Simulation summary

Calculations on NiRhTe (F-43m) with SOGGA yield a lowest optical phonon frequency at Γ (imaginary shown as negative) of 155.5 cm-1.
Calculations on Fe2PtNiSi4 (Amm2) with PET-OMat-S (machine-learned potential) yield a lowest optical phonon frequency at Γ (imaginary shown as negative) of 69.68 cm-1.